Calculated properties

Q: What does DFT (LDA) give for As1 Co1 O4 (space group Imma, orthorhombic)?
A: The electron effective mass m* is 1.06 m0.

Task: estimate the DFT-PBEsol result for Ta substituting for Ti (site 1 of 3) in Ti5C3Si2 (space group R-3m) (1 in 20).
Answer: average DOS within approximately ±0.4 eV of the Fermi level 0.337 states/eV per atom

Task: estimate the DFT-r2SCAN result for Cs4 O8 Se1 Te1 (space group Cmmm, orthorhombic).
Answer: electron effective mass m* 0.70 m0

Task: estimate the DFT-r2SCAN result for C2 Ge3 Si1 Sn2 (space group Pm, monoclinic) (remark: doubtful: the cell and its end members may not have kept one structure).
Answer: Ge5SiC2–Sn5SiC2 mixing energy (Pm endmembers as reference) 11.16 meV/atom

Task: estimate the r²SCAN+D3(BJ) result for a sheet of HfSnPtSe6 (space group Cm) (1 layer).
Answer: theoretical bandgap energy 1.1 eV

Task: estimate the DFT-PBEsol result for the (001) face of Au2 Ba1 Se4 V1 (space group I222, orthorhombic) (film thickness 8.3 Å).
Answer: magnetic moment per atom 0.1 μ_B/atom

Task: estimate the DFT-PBEsol result for a neutral Na self-interstitial in Ba3 Na1 O9 Ru2 (space group P-3m1, trigonal) (30-atom supercell, referenced to the pure elements).
Answer: energy of formation 1.0 eV

Q: What does HSEsol give for the (010) face of Al3 Pt1 Rh1 Ru1 (space group Amm2, orthorhombic) (film thickness 4.2 Å)?
A: The theoretical bandgap energy is 0.0 eV.

Task: estimate the DFT-HSE06 result for Nb3WC4 (space group R-3m).
Answer: average DOS within approximately ±0.4 eV of the Fermi level 0.296 states/eV per atom

Task: estimate the r²SCAN+rVV10 result for a neutral vacant Br site in Br3 Fr1 Mn1 (space group P63/mmc, hexagonal) (30-atom simulation cell) (remark: not the ground state).
Answer: theoretical largest energy gap near the Fermi level 1.975 eV and theoretical energy gap between occupied and unoccupied states 0.000 eV

Q: What does DFT-HSE06 give for Mg on the Ti site (site 2 of 2) in C4 Ta1 Ti4 V3 (space group R3m, rhombohedral) (substituted fraction x = 1/8)?
A: The substitutional energy is 1.9 eV.

Task: estimate the BEEF-vdW result for Si on the Ga site (next to 7 Ga, 6 Ni and 1 Sc) in Ga7 Ni5 Sc1 (space group Imm2, orthorhombic) (7.14% Si substitution) (remark: doubtful: the average over energy may be far from the value at the Fermi level itself, and can even change the other way).
Answer: average DOS within approximately ±0.4 eV of the Fermi level 0.487 states/eV per atom